| Crystal | Space group | System | Method | Remark | μ(W) [Bohr magnetons] |
|---|---|---|---|---|---|
| cubic Mo | Im-3m, #229 | tungsten as a solute on the (110) face, unreconstructed, with the step along [1-11], on the vicinal (5 4 -1) surface with terraces 11.5 Å wide, one W per 8.1 Å of step, with W in place of a top-layer Mo atom in the terrace's middle | r2SCAN+rVV10 on rescaled PBEsol geometries | - | 0.0 |
| Cu | Fm-3m | solute W on the (100) surface, unreconstructed, with the step along [011], on the vicinal (9 -1 1) surface with terraces 11.4 Å wide, one W per 7.6 Å of step, with W attached to the step as an adatom | RPBE on rescaled PBEsol geometries | relaxed with another moment than this method's | 2.1 |